Computed values

PBEsol predicts that D0a Pt3Nb (r2SCAN structure, axes a < c < b) has a ρλ along the a axis at constant λ of 12.5 ×10⁻¹⁶ Ω m², a ρ₀λ product along b (constant mean free path approximation) of 11.8 ×10⁻¹⁶ Ω m², a ρ₀λ product along c (constant mean free path approximation) of 25.7 ×10⁻¹⁶ Ω m² and a ρλ (constant λ, from direction-averaged σ) of 14.7 ×10⁻¹⁶ Ω m².
PBE0-D3(BJ) predicts that the gas-phase reaction Pt(CH3)2(cod) → Pt(cyclo[CH2CH2CHCHCH2CHCHCH])(CH3) + CH4 (cod: 1,5-cyclooctadiene) (remark: the same calculation in ωB97M-V missed its lab check on main-group barriers; a bond opens before this saddle, over an unknown barrier) has a ΔH‡(298 K), single step of 219.7 kJ/mol and an entropy change on activation at 298 K and 1 bar, one step of 17 J/(mol K).
HSE06 on r2SCAN geometries gives an In atom (bonded to 6 O; to 5 O without the defect; 3.88 Å from the defect) at an O vacancy (charge 0; the missing O was bonded to 1 In, 1 Ga and 2 Zn; nearest metals Ga at 1.7 Å, In at 1.9 Å, Zn at 2.0 Å, Zn at 2.6 Å and Ga at 2.8 Å) in amorphous In-Ga-Zn oxide (In:Ga:Zn = 2:1:3) (remark: such values missed their lab check, which had only other elements; a learned potential made the glass; it may ionize in a larger cell) a ¹¹⁵In C_Q of 137 MHz.
optB88-vdW//r2SCAN+rVV10 predicts that the reaction MoCl5 → MoCl4* + Cl* at a full inhibitor layer of pivalic acid (bound by tBuCOOH → C5H9O* + O* + ½ H2; 2.6 per nm²) on bare Mo(110) (1.54 nm² cell) (remark: not checked against measurements; other bonds change too; the inhibitors move aside, over an unknown barrier) has a ΔEr for forming the adsorbed products from the non-interacting reactants of -1.75 eV.
HSE06 ΔSCF on r2SCAN+rVV10 geometries gives a C atom (bonded to O and Mo; C-O 1.14 Å, C-Mo 2.07 Å; one of 3 alike) of intact adsorbed Mo(CO)6 on clean Si(100)-p(2×2) with buckled dimers (coverage 0.85 per nm²) (remark: its lab check passed, but had no case like this; at best metastable, as a reacted form is lower; less sure, as electrons probably drifted into a level that the hole pulls down) an EB(C 1s) (adsorbate-free surface E_vac = 0, calibrated to one experimental line) of 292.54 eV.
transition-state theory on r2SCAN+rVV10 predicts that the reaction Si-C + HF → Si-F + H-C of one molecule with one Si-C bond in Si40C44H60 model of a-SiC:H at 42 at% H (at one 1.92 Å bond picked as typical, with the attacked Si bonded to 4 C, and the leaving C to 2 H and 2 Si at angles of 103°, 109° and 120° to the bond) (remark: not checked against measurements; the glass is a bond-switching model; the highest of 2 saddles; no tunnelling or back reaction) has a log10 of the attempt frequency in s⁻¹ at 25 °C, including the zero-point energy factor of 13.0, a log10 of the reaction rate constant k in s⁻¹ at 400 °C, starting from the molecular precursor state beside the bond of 1.5, a log₁₀ of the pseudo-first-order rate constant per bond in s⁻¹, in equilibrium with gas at 1 bar and 400 °C of -9.4, a log10 of the attempt frequency in s⁻¹ at 400 °C, including the zero-point energy factor of 13.2, a log10 of the reaction rate constant k in s⁻¹ at 900 °C, starting from the molecular precursor state beside the bond of 6.5 and a log₁₀ of the pseudo-first-order rate constant per bond in s⁻¹, in equilibrium with gas at 1 bar and 900 °C of -2.9.
RPBE predicts that a single Cu adatom at a B step (with a triangular microfacet), with W in every second site of its edge, of Cu(111) (remark: the same calculation in r2SCAN+rVV10 missed its lab check on barriers; the added element's arrangement is assumed) has an Ed on the upper terrace (hop mechanism) of 0.048 eV, a hopping barrier for interlayer transport down the step, measured from the upper-edge site of 0.116 eV, an EES (hopping), descent saddle relative to terrace saddle of -0.255 eV, an exchange barrier for interlayer transport down the step, measured from the upper-edge site of 0.055 eV and an Ehrlich-Schwoebel (ES) barrier, exchange mechanism, as descent saddle minus terrace saddle of -0.317 eV.
RPBE gives an adatom of lutetium on the Lu–Si-terminated (001) facet of LuSi in the CrB structure (ideal cut) (remark: not checked against measurements; this ideal face wouldn't be stable in equilibrium) an effective formation energy, measured from the perfectly stoichiometric bulk crystal at 300 °C of 1.45 eV.
r2SCAN+rVV10 gives SiH(NMe2)3 adsorbed on AlN(0001), with NH2 on three in four of the top Al atoms and NH3 on the rest (coverage 1.00 per nm², intact) (remark: the slab has an unscreened polarization field) a deformation energy of the surface of 0.01 eV, an adsorbate contribution to the deformation energy of 0.03 eV, an adsorbate-slab interaction energy, excluding deformation energies of -0.65 eV and a nonlocal dispersion contribution to the adsorption energy of -0.47 eV.
PBE0-D3(BJ) predicts that the gas-phase reaction Zr(CH2SiMe3)(NMe2)3 → Zr(NMe2)3 + CH2SiMe3 (remark: not checked against measurements) has a bond dissociation energy at 298 K (as an enthalpy) of 311.9 kJ/mol and a ΔS_rxn at 298 K and 1 bar of 204 J/(mol K).
a collision-limit estimate on ωB97M(2)//PBE0-D3(BJ) predicts that the gas-phase reaction MoBr4 → MoBr3 + Br (remark: not checked against measurements) has a log10 k∞ (s⁻¹), upper bound, 200 °C of -13.9, a log10 k∞ (s⁻¹), upper bound, 300 °C of -8.4 and a log10 k∞ (s⁻¹), upper bound, 400 °C of -4.6.
ωB97M-V//ωB97X-D3(BJ) predicts that gaseous ReO2F (name: fluorodioxorhenium) (remark: not checked against measurements; spin-contaminated) has an anion vertical detachment energy of 2.62 eV.
PBEsol predicts that Al_Hf in the Ti3AlC(001)/m-HfO2(001)/Ti3AlC(001) stack (2.8 Å from the electrode's outer plane at interface 1, at a site bonded to 6 O, 7.5×10¹³ per cm²) (remark: one site in one model) has a Bader electrons gained by the electrode from the defect of -0.09 and a Bader charge of the Al atom of 2.52 e.
ωB97M-V//ωB97X-D3(BJ) predicts that the MoO2Br2···H pre-reaction complex for gas-phase abstraction leading to MoO2Br + HBr (doublet) (remark: not checked against measurements) has an enthalpy change from the free reactants at 298 K of -17.0 kJ/mol.
LAK on r2SCAN geometries gives a Zn atom (neighbours O at 1.82, 1.94 and 1.97 Å; nearest metal Ga at 2.67 Å; 1.77 Å from the defect) at an O vacancy (charge +2; the missing O was bonded to 1 Ga and 3 Zn; nearest metals Zn at 1.8 Å, Ga at 2.0 Å, Zn at 2.8 Å, Zn at 2.8 Å and In at 3.5 Å) in amorphous InGaZnO4 of low density (5.24 g/cm³) (remark: such values missed their lab check; a learned potential made the glass; includes a lasting rearrangement of the glass) a QCC C_Q for Zn-67 of 49.0 MHz and a ηQ of 0.65.
r2SCAN+rVV10//rev-vdW-DF2 predicts that AlCl* + H* → HCl* + Al* on Al3Ta(110) (Al termination) (remark: the same calculation in rev-vdW-DF2 missed its lab check; probably too high; only an estimate, as no saddle converged) has an activation barrier from reactants adsorbed at infinite separation of 1.18 eV.
r2SCAN on PBEsol geometries gives randomly placed P atoms on Si sites in NiSi2 in Fm-3m (12.1 per 100 lattice sites, or 18% of the Si sites) an approximate relative contribution of nickel to the PDOS at EF of 63 %, an approximate relative contribution of silicon to the PDOS at EF of 27 % and an approximate relative contribution of phosphorus to the PDOS at EF of 10 %.
LAK + Boltzmann transport with a constant relaxation time gives Y2CH2 in P-3m1, #164 (r2SCAN structure) (remark: the same calculation in r2SCAN missed its lab check on Hall coefficients for a constant mean free path; its Fermi surface is small, so slight doping could change this greatly; the mean Hall coefficient's sign depends on the scattering that is assumed) a 295 K ordinary Hall coeff. (low field, B along a, − for electrons, + for holes) of 262 ×10⁻¹⁰ m³/C, an ordinary Hall resistivity per unit field ρH/B at 295 K for weak B along c (negative for electron-like conduction) of 287 ×10⁻¹⁰ m³/C and an ordinary Hall effect (OHE) coefficient averaged over orientations at 295 K (weak field, negative for electrons) of 270 ×10⁻¹⁰ m³/C.
ωB97M-V//ωB97X-D3(BJ) predicts that the gas-phase dissociation GeH2(AsH3) → GeH(AsH3) + H (remark: not checked against measurements) has a ΔE_diss(0 K) of 2.94 eV.
HSE06 (relaxed in HSE06) predicts that F interstitial in amorphous In-Ga-Zn-O (In:Ga:Zn = 10:1:1) (at a site where it rests at charge -1 as a fluoride ion, with F bonded to In at 2.14 Å, In at 2.17 Å, Fermi level at the conduction band minimum, against ½F2) (remark: a learned potential made the glass; not checked against measurements; one site in one model) has an E_form, charge state -1 of -2.48 eV.
HSE06 on r2SCAN geometries predicts that an O atom (bonded to 1 In, 1 Ga and 1 Zn; to 1 In, 1 Ga and 2 Zn without the defect; 3.20 Å from the defect) at an O vacancy holding one H (charge -1; as H on metal; the missing O was bonded to 1 In, 1 Ga and 2 Zn; nearest metals Zn at 1.6 Å, In at 2.0 Å, In at 2.2 Å, Zn at 2.3 Å and Ga at 3.0 Å) in amorphous 4:2:3 indium-gallium-zinc oxide (remark: such values missed their lab check; a learned potential made the glass; it may ionize in a larger cell; metals trap two of the electrons, and in HSE06 such forms are almost never as stable as charge +1) has an oxygen-17 quadrupolar coupling C_Q of 3.46 MHz.
optB88-vdW//rev-vdW-DF2 predicts that CH2CHCH2 adsorbed on Ru(0001) (1.02 nm² cell) has a mean energy of formation per adsorbate from CH4(g) and H2(g) at 1.0 per nm² of 1.77 eV, a mean energy of formation per adsorbate from CH4(g) and H2(g) at 2.0 per nm² of 1.77 eV, a mean energy of formation per adsorbate from CH4(g) and H2(g) at 2.9 per nm² of 1.80 eV, a mean energy of formation per adsorbate from CH4(g) and H2(g) at 3.9 per nm² of 1.85 eV, a mean energy of formation per adsorbate from CH4(g) and H2(g) at 4.9 per nm² of 2.24 eV and a mean energy of formation per adsorbate from CH4(g) and H2(g) at 5.9 per nm² of 2.61 eV.
ωB97X-D3(BJ) predicts that gaseous MoH(OC6H5)Cp2 has an electric dipole moment of 4.62 D.
r2SCAN on r2SCAN+rVV10 geometries predicts that an M-phase (P21/c) Hf0.5Zr0.5O2 (110) film with 16 layers of metal ions and vacuum on both sides (Hf and Zr in alternate planes, bare) (remark: not checked against measurements) has a surface energy σ (mean of both faces) of 1.58 J/m2, a relative energy with the bulk monoclinic (P21/c) phase set to zero of 235.3 meV per cation, an E(parent bulk) − E(monoclinic P21/c bulk) of 0.3 meV per cation and a vacuum-level difference ΔE_vac between the two sides (absolute value) of 0.17 eV.
RPBE//rev-vdW-DF2 predicts that the reaction CCCCC* → CCC* + C2* on Ru/Si-terminated CsCl-type RuSi(110) (remark: the surface itself rearranges) has a reaction barrier measured from the adsorbed reactant of 1.77 eV.
PBEsol on HSE06 geometries gives a gallium–nitrogen divacancy (Va(Ga)–Va(N)) in wurtzite GaN in P63mc, #186 (charge +3, spin 3/2, about Cs symmetry, nucleus: Ga with 4 N at 1.93 to 1.94 Å, 1.94 Å from the atom with the most spin, mean of 2 alike, the lower in isotropic coupling's size of 2 such) (remark: a state with opposed spins is lower; the ground state is unsure; the isotropic part lacks core polarization) a gallium-69 contact hyperfine constant of -28.8 MHz and a b(⁶⁹Ga) (axial hf term, A∥ = a + 2b) of 1.19 MHz.
PBEsol gives substitutional phosphorus on the cobalt site in fluorite-type CoSi2 (remark: not checked against measurements) an isotropic elastic dipole (positive for lattice expansion) of 8.1 eV.
ωB97M-V//r2SCAN+rVV10 predicts that the reaction O-H* + HfCl4 → O-HfCl3* + HCl at a full inhibitor layer of aniline (bound by aniline + OH* → C6H6N* + H2O; 4.5 per nm²), less one molecule per cell, on OH-terminated amorphous Al2O3 (7.2 OH nm⁻²) (1.11 nm² cell) (remark: not checked against measurements; a higher saddle may lie on the way; from a constrained structure, not a true saddle; one patch of a glass that a learned potential made; the slab has a lower form) has a ΔETS (vs. separated reactants) of -0.80 eV, an energy barrier with respect to the adsorbed state of 1.07 eV and an increase in TS energy caused by the inhibitor, relative to the uninhibited surface, each at its best site of 1.12 eV.
rev-vdW-DF2 gives Ir(C2H4)* → Ir* + C2H4* on Ir(111) with 3.9 preadsorbed I atoms per nm² (1.03 nm² cell) (remark: this method missed its lab check on clean surfaces' barriers; DFT didn't follow the whole path) a reaction barrier measured from the adsorbed reactant of 1.24 eV and a reverse Ea relative to isolated adsorbed products of 0.73 eV.
r2SCAN+rVV10 gives an MFM capacitor of tetragonal (P4mm) PbTiO3 (001) with its Co-terminated CoAl(001) top and bottom electrodes shorted (17 cation planes thick, ending in TiO2, CsCl-type CoAl strained to fit the film, abrupt single-domain model, at the interface that the polarization points toward) (remark: not checked against measurements) an areal density of contacts between titanium in the film and aluminum in the electrode of 6.6 per nm², a minimum Ti(film)–Al(electrode) interatomic distance d_min of 3.06 angstrom and an average length of interfacial contacts between Ti atoms of the film and Al atoms of the electrode of 3.06 angstrom.
r2SCAN on HSE06 geometries predicts that substitutional boron on the silicon site in 4H-SiC in P63mc, #186 (4H polytype, charge 0, spin 1/2, on the hexagonal site of Si, about Cs symmetry, nucleus: C with 1 B at 1.66 Å and 3 Si at 1.90 to 1.92 Å, 3.14 Å from the atom with the most spin) has a Voronoi spin population of the atom of 0.035 electrons.
scalar-relativistic CCSD(T) predicts that an isolated neutral Mn–Sn atom pair (lowest electronic state found, spin-unrestricted) (remark: less sure, as one determinant describes the pair poorly; unlike r2SCAN's) has a number of unpaired electrons (nα − nβ) at r = 1.2 Å of 1.